compound & symmetry & method & formation energy [eV/atom] & experiment \\
\hline
rh-diindium trioxide & - & HSE06 hybrid DFT & -1.61 & formation enthalpy -925.92 kJ/mol (α, 298 K) \\
arsenopyrite-type rhodium diphosphide & - & r2SCAN meta-GGA & -0.74 & - \\
Pb2ZrTiO6 & I4mm & r²SCANh & -2.62 & - \\
AlGaPd6 & #123 & r2SCAN meta-GGA & -0.52 & - \\